DFT results

Calculations on a (101) film of Ru2 Ta3 W1 (about 9 Å thick ({310} on the underlying cubic axes), with Co for the outermost Ru) with HSE03 yield a net spin moment of 0.13 μ_B/atom. Calculations on the Al5 Co1 Cu2 Ru1 (010) surface (Imm2, no. 44) (12.3 Å film) with r²SCAN yield a net spin moment of 0.19 μ_B/atom. With r²SCAN, we obtain for a (001) film of Ge1 Mn1 Zr1 (about 14 Å thick (on the ordered crystal's own axes), with Hf for the outermost Zr) a net spin moment of 0.75 μ_B/atom. With r²SCAN, we obtain for the C1 Cr2 Zn1 (11-20) surface (R-3m, no. 166) (5.6 Å film) a net spin moment of 1.25 μ_B/atom. Calculations on Ir1 Mn1 Sn1 (F-43m, no. 216) with r2SCAN+rVV10 yield a net spin moment of 1.30 μ_B/atom. With LDA, we obtain for the Co1 Ni1 Pd2 (11-20) surface (R3m, no. 160) (4.0 Å film) a net spin moment of 0.85 μ_B/atom. With HSE06, we obtain for the (100) surface of NbNiSi2 (P4/nmm) (5.3 Å film) a net spin moment of 0.20 μ_B/atom. With PBEsol, we obtain for Al3 Eu1 Zn1 (F222, no. 22) a net spin moment of 1.38 μ_B/atom.